* α-Hg in R-3m, (21-31)-oriented surface: r2SCAN+rVV10 (remark: perhaps lowered by a distortion) surface energy 0.5 J m⁻²
* Ni₃W in Pmmn, (021)-oriented surface, nonmagnetic calculation: r2SCAN surface energy 2.7 J m⁻²
* Al₄W₁₁ in P-1, (111)-oriented surface: r2SCAN surface energy 3.1 J m⁻²
* Ba3SrTa2O9 in P-3m1, (10-11) surface: r2SCAN surface energy 1.0 J m⁻²
* Zn₂Cd₂TeSe₃ in C2, (30-1)-oriented surface: r2SCAN surface energy 0.3 J m⁻²
* Ir₅Nb in Cmmm, (151)-oriented surface: r2SCAN surface energy 2.9 J m⁻²
* BiAs in R3m, (0001) surface: rev-vdW-DF2 surface energy 0.5 J m⁻²
* Ga₃Pt₈La₃ in C2/m, (001)-oriented surface: r2SCAN+rVV10 surface energy 1.4 J m⁻²
* Bi₂Ag₃Cs₃ in R-3m, (0001)-oriented surface: r2SCAN surface energy 0.2 J m⁻²
* Li₂GeTe₃ in Cmc2₁, (112)-oriented surface: r2SCAN+rVV10 surface energy 0.4 J m⁻²
* perovskite VYO₃ in Pnma, (100)-oriented surface: r2SCAN+U+rVV10 surface energy 1.8 J m⁻²
* monoclinic double perovskite NbYbSr₂O₆, (001)-oriented surface: r2SCAN+rVV10 surface energy 1.4 J m⁻²